the gas-phase ligand exchange Rh(C2H4)2(acac) + AlH3 → RhH(C2H4)2 + AlH2(acac) (acac: acetylacetonate) was studied in ωB97X-D3(BJ), where its reaction entropy ΔS<sub>r</sub> (298 K, 1 bar) equals 40.1 J/(mol K) and its ΔZPE_rxn equals 3.5 kJ/mol.
Within r²SCAN+rVV10, the band of the rock of NH2 bonded to Si (the lower in wavenumber of 2 such; one mode per cell) at the reacting site after the step N-H* + HfCp(NMe2)3 → N-Hf(C5H5)(NMe2)2* + HNMe2 on β-Si<sub>3</sub>N<sub>4</sub>(0001) (NH<sub>2</sub>: 6.0 nm⁻², NH: 6.0 nm⁻²) (1.5 nm² per periodic cell) (remark: such values missed their lab check in r2SCAN+rVV10; the product may have lower forms; less sure, as it couples to atoms that were held) is found to have a vibrational frequency in the harmonic approximation of 851 1/cm and a harmonic band position after H → D exchange of 647 1/cm.
the aqueous conversion of [Fe(NO3)(OH)(H2O)4]⁺ (octahedral, sextet, ligand bound by 1 O) to [Fe(NO3)(OH)(H2O)4]⁺ (pentagonal bipyramidal, sextet, ligand bound by 2 O) (ligand, in any protonation state: nitrate) was studied in PBE0-D3(BJ)/SMD//B3LYP-D4 with no outer waters (remark: not checked against measurements; a structure keeps a stray imaginary mode), where its standard Gibbs energy change at 25 °C equals 2.9 kJ/mol.
Within r²SCAN, V_O with added N near the a-Al<sub>2</sub>O<sub>3</sub>/a-InGaZnO<sub>4</sub> interface (z = 2.5 Å into amorphous InGaZnO<sub>4</sub>, with z = 0 at interface 2) (remark: one site in one model; shallow levels aren't counted; includes a wider rearrangement of the stack) is found to have a stable charge state q at E<sub>F</sub> = E<sub>V</sub> (amorphous InGaZnO<sub>4</sub>) of 3 e and a thermodynamically stable charge state for E<sub>F</sub> at the a-InGaZnO<sub>4</sub> CBM of -1 e.
Within RPBE//r²SCAN+rVV10, the removal of one surface atom as SiH4(g) on 4H-SiC(0001), with one H on each top Si atom, after adsorbing 2.0 H per nm² (0.98 nm² slab cell) (remark: not checked against measurements; a rebuilt layer, which a real surface needn't reach; an upper bound; on the hexagonally stacked one of this polytype's two terraces) is found to have a minimum removal energy over the sites sampled, any ligands coming from the surface of 4.76 eV.
Within r²SCAN+rVV10//rev-vdW-DF2, solid Ti(C6H8N)(NMe2)2Cl (C6H8N has SMILES Cc1ccc(C)[n-]1) (molecular crystal, space group P21/c, 4 formula units per primitive cell) (remark: the same calculation in rev-vdW-DF2 missed its lab check on differences between like compounds) is found to have a ΔE<sub>sub</sub> (static, no vibrations) of 116.3 kJ/mol and a sublimation enthalpy at 298 K from the static energy with a −2RT correction of 111.3 kJ/mol.
An O atom (bonded to 1 Ga and 2 Zn; 3.83 Å from the defect) at an O vacancy holding two H (charge +2; as one H on metal and a hydroxyl; the missing O was bonded to 2 Ga and 1 Zn; nearest metals Ga at 1.4 Å, Zn at 1.9 Å, Ga at 2.3 Å, Zn at 3.6 Å and Zn at 3.6 Å) in amorphous GaZnO_x (Ga/Zn = 1/5) was studied in HSE06 on r²SCAN geometries (remark: such values missed their lab check; a learned potential made the glass; includes a lasting rearrangement of the glass), where its electric quadrupole coupling constant C_Q of the O-17 nucleus equals 5.27 MHz.
Within rev-vdW-DF2, CH<sub>2</sub>C(O)CHCO adsorbed on the Ru(0001) surface is found to have a net Bader charge of the adsorbate of -1.12 e, an adsorbate-induced work function change, one adsorbate per 1.02 nm² of -0.17 eV and a highest unscaled harmonic adsorbate frequency ω<sub>max</sub> of 3071 1/cm.
Within transition-state theory on ωB97M-V//r²SCAN+rVV10, the reaction O-ZrCl3* + H2O → O-ZrCl2(OH)* + HCl (co-reactant's ligand exchange; following O-H* + ZrCl4 → O-ZrCl3* + HCl; the grafted Zr is bonded to one O and one OH of the surface) on α-cristobalite SiO<sub>2</sub>(101) surface with a single-silanol density of 4.9 nm⁻² (in-plane supercell area 1.63 nm²) (remark: r2SCAN+rVV10 missed its lab check on barriers; the products lie above the transition state) is found to have a log10 of the surface reaction rate constant in s⁻¹, starting from the adsorbed state, at 400 °C of 7.0.
*AlH(CH<sub>3</sub>)<sub>2</sub>F → *AlH(CH<sub>3</sub>)<sub>2</sub> + *F on the Al/Rh-terminated RhAl(110) facet was studied in rev-vdW-DF2 (remark: this method puts whole depositions too far uphill; a pose with a barely broken bond is lower; a bond is so stretched that an adsorbate may be little more than its pieces), where its ΔE<sub>rxn</sub> (species adsorbed separately) equals 0.45 eV.
Cl on O's site in a stack of monoclinic HfO2(001) between Ti3AlC(001) electrodes (8.8 Å from the electrode's outer plane at interface 1, in the monoclinic HfO2, at a site bonded to 3 Hf, 7.5×10¹³ per cm²) was studied in r²SCAN (remark: one site in one model), where its equilibrium defect charge state at the electrode's Fermi level equals 1 e, its number of electrons transferred from the defect to the electrode (Bader) equals 0.10, its Bader partial charge of Cl equals -0.69 e and its d<sub>min</sub> of the Cl atom (bond to Hf) equals 2.41 Å.
Within transition-state theory on r²SCAN+rVV10, bis(ethylcyclopentadienyl)ruthenium adsorbed on a full inhibitor layer of butanethiol (bound by BuSH + OH* → C4H9S* + H2O; 3.1 per nm²), less one molecule per cell, on a-Ta<sub>2</sub>O<sub>5</sub> (4.7 OH/nm²) (in-plane cell area 1.27 nm²) (remark: not checked against measurements; one patch of a glass that a learned potential made; the slab has a lower form; with estimated vibrations) is found to have an Arrhenius E<sub>des</sub> for intact molecular desorption at 250 °C of 1.26 eV, a log10 of the pre-exponential factor for molecular desorption in s⁻¹ at 250 °C of 18.2, a decadic logarithm of the molecular desorption rate constant in s⁻¹ at 150 °C of 3.2, a decadic logarithm of the molecular desorption rate constant in s⁻¹ at 250 °C of 6.1 and a decadic logarithm of the molecular desorption rate constant in s⁻¹ at 350 °C of 8.1.
Arsenic replacing phosphorus in zinc blende AlP [F-43m] (1 × 10²⁰ neutral defects per cubic centimeter) was studied in r²SCAN + T-matrix and Boltzmann transport (remark: this method missed its lab check), where its average phonon-defect scattering rate at 1 THz due to force-constant changes only equals 0.00095 ns⁻¹, its average phonon-defect scattering rate at 1.5 THz due to force-constant changes only equals 0.0059 ns⁻¹, its average phonon-defect scattering rate at 2 THz due to force-constant changes only equals 0.026 ns⁻¹, its average phonon-defect scattering rate at 3 THz due to force-constant changes only equals 0.30 ns⁻¹, its average phonon-defect scattering rate at 4 THz due to force-constant changes only equals 2.5 ns⁻¹ and its average phonon-defect scattering rate at 6 THz due to force-constant changes only equals 4.1 ns⁻¹.
Within HISS, interstitial Ir in monoclinic HfO2 [P21/c] (net spin 1 μB at charge 0 and 0 μB at charge -1, in a metastable form at charge -1) (remark: one charge is never the lowest (negative U); the host also self-traps holes; such values missed their lab check) is found to have a FWHM at 0 K of the luminescence from hole capture by a centre of charge -1 of 0.51 eV.
Within ωB97M-V//ωB97X-D3(BJ), gaseous ZnCl(OMe2) (name: chloro(dimethyl ether)zinc) (remark: not checked against measurements) is found to have an adiabatic ionisation potential (AIP) of 6.26 eV.
the gas-phase dissociation MnMe(CO)⁻ → Mn(CO) + CH3⁻ was studied in ωB97M-V//ωB97X-D3(BJ) (remark: not checked against measurements; spin-contaminated; a ligand is only loosely held, with no true bond), where its D(0 K) equals 2.65 eV.